Calculated properties

amorphous In-Ga-O with In:Ga = 1:1, 36 In atoms, pristine structure from quench run 7 | LAK on r²SCAN geometries (remark: such values missed their lab check, which had only other elements; a learned potential made the glass) | average absolute nuclear quadrupole coupling constant C_Q of ¹¹⁵In across all sites: 215 MHz | ⟨abs(C_Q)⟩ of ¹¹⁵In over the 16 sites with 5 In–O bonds each: 225 MHz | ⟨abs(C_Q)⟩ of ¹¹⁵In over the 19 sites with 6 In–O bonds each: 201 MHz
NiCl2 (10-14) with one NiCl2 unit added, reaction Ni(NMe2)* + Cl* → NiCl(NMe2)(g) at the added Ni atom (originally bonded to 4 Cl), cell area 1.44 nm² | rev-vdW-DF2//r²SCAN+rVV10 (remark: not checked against measurements; its electronic state is in doubt) | energy cost of releasing the etch product from the surface into the gas phase: 1.48 eV
W2C (ditungsten carbide) (space group #162), vacancy-mediated platinum diffusion, substitutional on the W site, paired with V_W | DFT (r2SCAN) (remark: not checked against measurements) | vacancy–solute binding energy, positive for attraction: 0.31 eV
pristine copper (111) substrate, N atom (bonded to C and W) of intact adsorbed W(NtBu)2(NMe2)2, adsorption density 0.67 nm⁻² | r²SCAN on r²SCAN+rVV10 geometries | Bader atomic charge q(N) in the electronic ground state: -1.17 e
gas-phase reaction MoCp2 + SiF(OH)(OSiH3)2 → MoH(OSiF(OSiH3)2)Cp2, second reactant: a molecular model of a silanol beside a fluoride; surface modeled: silica | ωB97X-D3(BJ) | Hirshfeld charge on Mo in the product: 0.51 e
zinc-blende gallium arsenide (space group #216), defect pair of gallium-site magnesium and a hydrogen interstitial defect (Mg_Ga–H_i), charge -1, spin 1/2, about Cs symmetry, nucleus: As with 1 H at 1.71 Å, 3 Ga at 2.45 to 2.57 Å and 1 Mg at 2.58 Å, 1.71 Å from the atom with the most spin | r²SCAN on HSE06 geometries (remark: this charge is never the stable one; not fully relaxed) | ⁷⁵As nuclear quadrupole coupling constant: 111 MHz | local spin population from Voronoi analysis: 0.118 electrons
amorphous In-Zn-O with In:Zn = 2:1, O atom (bonded to 2 In and 2 Zn; to 2 In and 1 Zn without the defect; 2.94 Å from the defect) at interstitial H (charge -1; as H on metal; nearest metals Zn at 1.6 Å, Zn at 1.8 Å, Zn at 2.9 Å, In at 2.9 Å and In at 3.1 Å) | HSE06 on r²SCAN geometries (remark: such values missed their lab check; a learned potential made the glass; usually not the lowest form at this charge) | oxygen-17 quadrupolar coupling C_Q: 3.83 MHz
Ni2Al3 (space group #164), nickel-site zirconium (Zr_Ni), chemical-potential range limited by precipitation of the pure elements or by vacancies forming spontaneously, without other compounds as competing phases | PBEsol on r²SCAN geometries (remark: not checked against measurements) | Zr impurity formation energy in the Ni-rich limit, referenced to bulk Zr: 2.67 eV | Zr impurity formation energy in the Al-rich limit, referenced to bulk Zr: 1.12 eV
In-Ga-Zn oxide (amorphous, 5:1:6 metal atomic ratio), O atom (of a hydroxyl; neighbours Zn at 2.11 Å (which has 5 O), In at 2.15 Å (5 O); H at 0.968 Å; 0.97 Å from the defect) at interstitial H (charge -1; as a hydroxyl; nearest metals In at 2.7 Å, Zn at 2.7 Å, Ga at 2.8 Å, Zn at 2.8 Å and Zn at 3.3 Å) | LAK on r²SCAN geometries (remark: such values missed their lab check; a learned potential made the glass; it may ionize in a larger cell; metals trap two of the electrons, and in HSE06 such forms are almost never as stable as charge +1) | oxygen-17 quadrupolar coupling C_Q: -6.70 MHz | η (EFG): 0.34
MoI adsorbed on Si-terminated Mo3Si(110) precovered with 11.8 Si per nm², 1.35 nm² cell | RPBE//rev-vdW-DF2 (remark: the same calculation in rev-vdW-DF2 missed its lab check on clean surfaces; the surface itself rearranges) | formation energy relative to Mo(s), HI(g) and H2(g): -1.18 eV | change in E_ads with respect to the pristine surface (positive = less strongly bound): -0.39 eV
isolated ZnO(0001) slab of 7 cation planes built from the P6_3mc wurtzite phase, 2×2 cell, with 2 × (OH⁻ added on the positive face and H⁺ added on the negative face), doped with 1 Ga for Zn and 1 N for O per 36 Å² cell, dopants in the outermost cation layer at the polarization's negative face | PBEsol on r²SCAN+rVV10 geometries (remark: not checked against measurements; sensitive to the arrangement of H) | change in E_vac(positive polar face) − E_vac(negative polar face) due to doping: 0.00 eV
Rh (rhodium) (space group #225), sulfur atoms randomly occupying rhodium lattice sites, N_defects/N_sites = 12.0/100 | r²SCAN on PBEsol geometries (remark: many defects may have changed form on relaxing; not fully relaxed) | rough proportion of the projected density of states (PDOS) at the Fermi energy due to rhodium: 98 % | rough proportion of the projected density of states (PDOS) at the Fermi energy due to sulfur: 2 %